First-principles data

Q: What does HSE06 on r2SCAN geometries give for a Ga atom (bonded to 4 O at 1.79 to 1.89 Å) in low-density a-InGaZnO4 model with ρ = 5.53 g·cm⁻³ (defect-free, quenched sample 6) (remark: such values missed their lab check; a learned potential made the glass)?
A: The ⁷¹Ga quadrupolar coupling constant C_Q is -21.4 MHz.

Task: estimate the DFT (r2SCAN) result for a Ga atom (bonded to 4 O; 4.00 Å from the defect) at an O vacancy (charge 0; the missing O was bonded to 3 Ga; nearest metals Ga at 1.4 Å, Ga at 1.6 Å, Ga at 2.3 Å, Ga at 3.4 Å and Zn at 3.4 Å) in a-GaZnO (Ga:Zn = 2:1) (remark: such values missed their lab check; a learned potential made the glass).
Answer: ⁷¹Ga quadrupolar coupling constant C_Q -9.4 MHz and electric field gradient asymmetry parameter 0.77

Q: What does HSE06 on r2SCAN geometries give for a Ga atom (bonded to 4 O; 3.61 Å from the defect) at an O vacancy holding one H (charge -1; as H on metal; the missing O was bonded to 2 Ga and 2 Zn; nearest metals Ga at 1.4 Å, Ga at 1.7 Å, Ga at 2.1 Å, Ga at 3.0 Å and Ga at 3.6 Å) in a-GaZnO (Ga:Zn = 5:1) (remark: such values missed their lab check; a learned potential made the glass; metals trap two of the electrons, and in HSE06 such forms are almost never as stable as charge +1; the sign means little, as η is near 1)?
A: The ⁷¹Ga quadrupolar coupling constant C_Q is -7.5 MHz.

Q: What does LAK on r2SCAN geometries give for a Ga atom (bonded to 4 O; 2.75 Å from the defect) at interstitial H (charge -1; as H on metal; nearest metals In at 1.9 Å, In at 2.0 Å, Ga at 2.8 Å, Ga at 3.0 Å and In at 3.5 Å) in amorphous In-Ga-Zn-O (In:Ga:Zn = 3:2:1) (remark: such values missed their lab check; a learned potential made the glass; the structure isn't a minimum in HSE06; usually not the lowest form at this charge)?
A: The ⁷¹Ga quadrupolar coupling constant C_Q is 21.8 MHz.

Q: What does DFT (r2SCAN) give for a Ga atom (bonded to 5 O; to 4 O without the defect; 3.51 Å from the defect) at an O vacancy holding one H (charge -1; as H on metal; the missing O was bonded to 2 In and 2 Ga; nearest metals Ga at 1.9 Å, Ga at 2.4 Å, In at 2.5 Å, In at 2.6 Å and In at 2.7 Å) in amorphous In-Ga oxide (In:Ga = 1:2) (remark: such values missed their lab check; a learned potential made the glass; metals trap two of the electrons, and in HSE06 such forms are almost never as stable as charge +1)?
A: The ⁷¹Ga quadrupolar coupling constant C_Q is -16.5 MHz and the electric field gradient asymmetry parameter is 0.27.

Task: estimate the DFT (r2SCAN) result for a Ga atom (bonded to 5 O; to 4 O without the defect; 2.67 Å from the defect) at an O vacancy (charge 0; the missing O was bonded to 3 Ga; nearest metals Ga at 1.4 Å, Ga at 1.5 Å, Ga at 2.3 Å, Ga at 2.7 Å and Ga at 3.4 Å) in a-InGaO (In:Ga = 1:5) (remark: such values missed their lab check; a learned potential made the glass; includes a lasting rearrangement of the glass).
Answer: ⁷¹Ga quadrupolar coupling constant C_Q 20.3 MHz and electric field gradient asymmetry parameter 0.73

Task: estimate the HSE06 on r2SCAN geometries result for a Ga atom (with a share of the trapped electrons; neighbours O at 1.84, 1.90 and 1.90 Å; nearest metal Ga at 2.34 Å; 2.94 Å from the defect) at interstitial H (charge -1; as a hydroxyl; nearest metals Ga at 2.4 Å, Zn at 2.5 Å, Zn at 2.6 Å, Zn at 2.7 Å and Ga at 2.9 Å) in amorphous In-Ga-Zn-O (In:Ga:Zn = 1:3:6) (remark: such values missed their lab check; a learned potential made the glass; metals trap two of the electrons, and in HSE06 such forms are almost never as stable as charge +1; includes a lasting rearrangement of the glass).
Answer: ⁷¹Ga quadrupolar coupling constant C_Q -25.6 MHz and electric field gradient asymmetry parameter 0.37

Task: estimate the r2SCAN with semicore states result for a Ga atom (bonded to 4 O at 1.79 to 1.87 Å) (the higher in coupling of 2 such) in amorphous In-Ga-Zn-O (In:Ga:Zn = 2:1:2) (defect-free, quenched sample 4) (remark: such values missed their lab check; a learned potential made the glass).
Answer: ⁷¹Ga quadrupolar coupling constant C_Q -14.4 MHz

Task: estimate the LAK on r2SCAN geometries result for a Ga atom (bonded to 4 O at 1.82 to 1.88 Å) in amorphous In-Ga-Zn oxide (In:Ga:Zn = 1:4:1) (defect-free, quenched sample 1) (remark: such values missed their lab check; a learned potential made the glass).
Answer: ⁷¹Ga quadrupolar coupling constant C_Q 18.7 MHz

Task: estimate the LAK on r2SCAN geometries result for a Ga atom (bonded to 4 O; to 5 O without the defect; 2.31 Å from the defect) at an O vacancy (charge +2; the missing O was bonded to 2 In, 1 Ga and 1 Zn; nearest metals Ga at 2.3 Å, In at 2.3 Å, In at 2.5 Å, Zn at 2.7 Å and In at 3.6 Å) in amorphous In-Ga-Zn-O (In:Ga:Zn = 4:1:1) (remark: such values missed their lab check; a learned potential made the glass; includes a lasting rearrangement of the glass).
Answer: ⁷¹Ga quadrupolar coupling constant C_Q -8.1 MHz

Q: What does HSE06 on r2SCAN geometries give for a Ga atom (bonded to 5 O; 3.88 Å from the defect) at interstitial H (charge +1; as a hydroxyl; nearest metals Zn at 2.4 Å, In at 2.7 Å, In at 2.7 Å, In at 2.7 Å and Ga at 3.4 Å) in amorphous In-Ga-Zn-O (In:Ga:Zn = 3:1:2) (remark: such values missed their lab check; a learned potential made the glass)?
A: The ⁷¹Ga quadrupolar coupling constant C_Q is -15.4 MHz.

Q: What does HSE06 on r2SCAN geometries give for a Ga atom (bonded to 5 O; to 4 O without the defect; 3.87 Å from the defect) at an O vacancy holding one H (charge -1; as H on metal; the missing O was bonded to 3 Ga; nearest metals Ga at 1.6 Å, Ga at 1.9 Å, Ga at 2.4 Å, Ga at 3.2 Å and Ga at 3.5 Å) in Ga2O3 (amorphous) (remark: such values missed their lab check; a learned potential made the glass; metals trap two of the electrons, and in HSE06 such forms are almost never as stable as charge +1)?
A: The ⁷¹Ga quadrupolar coupling constant C_Q is 11.9 MHz.

Task: estimate the HSE06 on r2SCAN geometries result for a Ga atom (bonded to 4 O; 3.05 Å from the defect) at interstitial H (charge +1; as a hydroxyl; nearest metals In at 2.6 Å, In at 2.8 Å, In at 2.8 Å, In at 3.0 Å and Ga at 3.1 Å) in amorphous In-Ga-Zn-O (In:Ga:Zn = 2:1:1) (remark: such values missed their lab check; a learned potential made the glass; the sign means little, as η is near 1).
Answer: ⁷¹Ga quadrupolar coupling constant C_Q 23.4 MHz

Task: estimate the DFT (r2SCAN) result for a Ga atom (bonded to 4 O and 1 H; to 4 O without the defect; 1.83 Å from the defect) at an O vacancy holding two H (charge 0; as two H on metals; the missing O was bonded to 1 In and 3 Zn; nearest metals Zn at 1.9 Å, Zn at 2.1 Å, In at 2.1 Å, Zn at 2.8 Å and Zn at 3.3 Å) in amorphous In-Ga-Zn-O (In:Ga:Zn = 3:1:1) (remark: such values missed their lab check; a learned potential made the glass).
Answer: ⁷¹Ga quadrupolar coupling constant C_Q -22.4 MHz and electric field gradient asymmetry parameter 0.35

Q: What does HSE06 on r2SCAN geometries give for a Ga atom (bonded to 4 O; 3.34 Å from the defect) at interstitial H (charge -1; as H on metal; nearest metals In at 1.8 Å, In at 2.0 Å, Ga at 3.3 Å, Ga at 3.4 Å and Ga at 3.5 Å) in a-InGaO (In:Ga = 3:1) (remark: such values missed their lab check; a learned potential made the glass; usually not the lowest form at this charge; includes a lasting rearrangement of the glass)?
A: The ⁷¹Ga quadrupolar coupling constant C_Q is 14.1 MHz.

Q: What does LAK on r2SCAN geometries give for a Ga atom (bonded to 4 O at 1.79 to 1.90 Å) in amorphous In-Ga-Zn-O (In:Ga:Zn = 2:3:1) (defect-free, quenched sample 2) (remark: such values missed their lab check; a learned potential made the glass)?
A: The ⁷¹Ga quadrupolar coupling constant C_Q is 22.1 MHz.

Q: What does HSE06 on r2SCAN geometries give for a Ga atom (neighbours O at 1.80, 1.85 and 1.86 Å; H at 1.58 Å; nearest metal Zn at 2.98 Å; 1.58 Å from the defect) at an O vacancy holding one H (charge -1; as H on metal; the missing O was bonded to 3 Ga; nearest metals Ga at 1.4 Å, Zn at 2.0 Å, Ga at 2.3 Å, Zn at 3.0 Å and Ga at 3.2 Å) in amorphous In-Ga-Zn oxide (In:Ga:Zn = 1:2:1) (remark: such values missed their lab check; a learned potential made the glass; metals trap two of the electrons, and in HSE06 such forms are almost never as stable as charge +1)?
A: The ⁷¹Ga quadrupolar coupling constant C_Q is 9.8 MHz and the electric field gradient asymmetry parameter is 0.72.

Task: estimate the HSE06 on r2SCAN geometries result for a Ga atom (bonded to 4 O; 3.00 Å from the defect) at interstitial H (charge +1; as a hydroxyl; nearest metals Zn at 2.4 Å, Zn at 2.6 Å, Zn at 2.6 Å, Zn at 3.0 Å and Ga at 3.0 Å) in a-GaZnO (Ga:Zn = 1:5) (remark: such values missed their lab check; a learned potential made the glass).
Answer: ⁷¹Ga quadrupolar coupling constant C_Q -23.4 MHz

Task: estimate the LAK on r2SCAN geometries result for a Ga atom (bonded to 4 O at 1.81 to 1.87 Å) (the lower in coupling of 2 such) in amorphous In-Ga-Zn oxide (In:Ga:Zn = 4:2:3) (defect-free, quenched sample 1) (remark: such values missed their lab check; a learned potential made the glass; the sign means little, as η is near 1).
Answer: ⁷¹Ga quadrupolar coupling constant C_Q -12.7 MHz

Task: estimate the HSE06 on r2SCAN geometries result for a Ga atom (bonded to 4 O; 3.57 Å from the defect) at an O vacancy (charge +2; the missing O was bonded to 2 In and 1 Ga; nearest metals In at 2.1 Å, In at 2.7 Å, Ga at 3.0 Å, Ga at 3.1 Å and Ga at 3.2 Å) in a-InGaO (In:Ga = 1:1) (remark: such values missed their lab check; a learned potential made the glass; includes a lasting rearrangement of the glass).
Answer: ⁷¹Ga quadrupolar coupling constant C_Q -17.3 MHz

Q: What does LAK on r2SCAN geometries give for a Ga atom (neighbours O at 1.86, 1.87, 1.89 and 1.91 Å; nearest metal Ga at 2.85 Å; 2.8 Å from the defect) at interstitial H (charge +1; as a hydroxyl; nearest metals Ga at 2.4 Å, Zn at 2.5 Å, Ga at 2.5 Å, Ga at 2.8 Å and In at 2.9 Å) in amorphous In-Ga-Zn-O (In:Ga:Zn = 2:2:1) (remark: such values missed their lab check; a learned potential made the glass; includes a lasting rearrangement of the glass)?
A: The ⁷¹Ga quadrupolar coupling constant C_Q is 25.8 MHz and the electric field gradient asymmetry parameter is 0.60.

Q: What does DFT (r2SCAN) give for a Ga atom (bonded to 4 O; 3.62 Å from the defect) at an O vacancy (charge +2; the missing O was bonded to 2 In and 1 Ga; nearest metals Ga at 2.0 Å, Ga at 2.4 Å, In at 2.4 Å, In at 3.0 Å and Ga at 3.0 Å) in amorphous In-Ga-Zn-O (In:Ga:Zn = 1:3:2) (remark: such values missed their lab check; a learned potential made the glass; includes a lasting rearrangement of the glass)?
A: The ⁷¹Ga quadrupolar coupling constant C_Q is -13.0 MHz and the electric field gradient asymmetry parameter is 0.75.

Q: What does HSE06 on r2SCAN geometries give for a Ga atom (bonded to 5 O; to 4 O without the defect; 3.36 Å from the defect) at an O vacancy holding one H (charge -1; as H on metal; the missing O was bonded to 2 In, 1 Ga and 1 Zn; nearest metals In at 1.8 Å, In at 1.9 Å, In at 2.7 Å, In at 3.3 Å and Ga at 3.6 Å) in amorphous In-Ga-Zn-O (In:Ga:Zn = 5:1:3) (remark: such values missed their lab check; a learned potential made the glass; it may ionize in a larger cell; metals trap two of the electrons, and in HSE06 such forms are almost never as stable as charge +1)?
A: The ⁷¹Ga quadrupolar coupling constant C_Q is 11.6 MHz.